Calculated properties

Calculations on RbNa2AgSO in Pmn21 with PBE0+SOC (remark: doubtful: the cell and its end members may not have kept one structure) yield an alloy formation enthalpy from the Pnnm parent compounds RbNa2AgO2 and RbNa2AgS2 of 19.15 meV/atom.
With PBE0+SOC, we obtain for Rb2Na4Ag2SO3 in Pm (remark: doubtful: the cell and its end members may not have kept one structure) an alloy formation enthalpy from the Pnnm parent compounds RbNa2AgO2 and RbNa2AgS2 of 16.40 meV/atom.